With MACE-MPA-0 (machine-learned potential), we obtain for a neutral O vacancy (3-fold site) in SnSiO4 (space group P-421m) (24-atom cell, from the pure elements) a formation enthalpy of 4.26 eV.